compound & method & remark & n-type SBH [eV] & p-type SBH [eV] \\
\hline
ZrSi(010)/Ag$_{2}$SiO$_{3}$(001) contact & r2SCAN+rVV10 with HSE06 band edges & this method failed a lab check: a barrier's change between two metals on one substrate & 0.31 & 1.71 \\